{"compound": "individual Ga atom on the (100) surface of Cu", "method": "RPBE", "remark": "the same calculation in r2SCAN+rVV10 missed its lab check on barriers", "Ed (hopping, easiest direction) [eV]": 0.323, "activation energy for adatom exchange with a surface atom [eV]": 0.651}